DFT results

With DFT-HSE06, we obtain for a Ga vacancy with added 3 H near the interface of Al₂SiO₅ on GaN(0001) (3.5 Å into the GaN from interface 1, the Ga face, (0001), of GaN against Al2SiO5) (remark: one site in one model; not checked against measurements) a binding energy (positive if bound) relative to 3 separate atoms of interstitial H 5.1 Å into the GaN (Fermi level at the CBM of GaN) of 8.78 eV.